First-principles data

- Cl/α-cristobalite SiO$_2$(101) at a coverage of 4.9 nm⁻², etch step (*O)3SiCl + HCl(g) → (*O)2SiCl2 + *OH (HCl breaking the Si-O back bond), 1.63 nm² cell: transition-state theory on HSE06-D3(BJ)//r2SCAN+rVV10 with a CCSD(T) cluster correction (remark: r2SCAN+rVV10 missed its lab check on barriers) log10 of the elementary-step rate per free surface site in s⁻¹ from the gas at p = 1 Torr and T = 25 °C -27.7, log10 of the elementary-step rate per free surface site in s⁻¹ from the gas at p = 1 Torr and T = 250 °C -14.9, log10 of the elementary-step rate per free surface site in s⁻¹ from the gas at p = 1 Torr and T = 600 °C -8.1, log₁₀[k(25 °C)/s⁻¹] for reaction from the adsorbed complex -21.1, log₁₀[k(250 °C)/s⁻¹] for reaction from the adsorbed complex -7.4
- 4H-CSi (P6$_3$mc), Al$_\text{C}$ defect, on the quasi-cubic site of C, net spin 2 μB at charge +3 and 1 μB at charge +2: DD-r2SCAN (remark: the spin is unsure; the same atoms are lower as another defect; such values missed their lab check) emission FWHM at 0 K for electron capture in charge state +3 0.40 eV